DFT results

- Mg₂Pb (Fm3̄m, cubic), uniaxial [110] strain of -2%: DFT-PBEsol calculated density 5.388 g/cc, mean NN distance 2.935 Å, smallest first-neighbour distance of magnesium 2.935 Å, largest Mg–ligand distance in the first coordination shell 2.961 Å, average lateral strain 0.520 % [experiment: unstrained Mg2Pb (antifluorite, Fm-3m): density 5.1 g/cm³]
- HfSSe, freestanding sheet: PBEsol+SOC CBM depth below vacuum 5.22 eV
- GaAlAs2 (Cm), +2% biaxial strain in the (001) plane: PBE0@PBE calculated bandgap 1.96 eV
- SrZrC2I2 (Cm), +1.6% biaxial strain in the (001) plane: PBE+D3(BJ) calculated bandgap 0.00 eV
- LaYSc2In2N6 (C2), at 2 GPa: DFT-PBE V/N 13.6 A^3/atom
- IrCu₂Al₃ (Cmmm, orthorhombic): r2SCAN+rVV10 near-Fermi-level density of states (DOS, window half-width ≈ 0.2 eV) 0.228 states/eV per atom
- BaFe₂B₂O₆ (I4/mcm, tetragonal): PBE+U max. atomic spin moment m_s 3.740 Bohr magnetons
- ferroelectric orthorhombic ZrO₂: DFT-PBEsol lowest zone-center optical phonon frequency (negative if imaginary) 124.6 cm-1, orientationally averaged electronic relative permittivity ε_r,∞ 5.524, directionally averaged long-wavelength refractive index 2.350 [experiment: ZrO2 (cubic, Fm-3m): refractive index 2.18 (at 589 nm, cubic zirconia); ZrO2 (phase not stated): electronic permittivity 4.8 (from refractive index squared)]
- TiSiO₄ (Cmmm, orthorhombic): DFT-PBEsol hole effective mass m_h* harmonically averaged over directions 1.778 m0, arithmetic mean of the Voigt and Reuss shear moduli 149.6 GPa, Hill Young's modulus E_H 375.9 GPa, ν (Hill average) 0.256, longitudinal wave velocity of the polycrystalline aggregate 10.36 km s⁻¹
- Sc₅InN₆ (C2/m, monoclinic), ε_biax = +0.5% in the (001) plane: DFT-PBE V/N 11.9 A^3/atom
- YScInN₃ (P3m1, trigonal), ε_biax = -1.6% in the (112̄0) plane: MACE-MPA-0 (machine-learned potential) V/N 12.8 A^3/atom
- LuSbO₄ (P2₁2₁2, orthorhombic): PW91 (remark: doubtful: it relaxed to a cell whose proportions differ from the given one's by over 8%) hole effective mass m_h* harmonically averaged over directions 2.214 m0
- Si4CGe3 (Amm2), +1% uniaxial strain along [010], other dimensions held: DFT-PBEsol mean NN distance 2.210 Å, smallest first-neighbour distance of carbon 2.107 Å, largest C–ligand distance in the first coordination shell 2.122 Å
- ThFe₂ (Fd3̄m, cubic), P = 3 GPa: DFT-PBEsol net magnetic moment μ 0.91 μB per atom
- Au₄Cu (R3̄m, rhombohedral): DFT-PBE formation energy from the elements -0.01 eV atom⁻¹
- LiCrP₂O₇ (P2₁, monoclinic): PBE+U max. atomic spin moment m_s 2.920 Bohr magnetons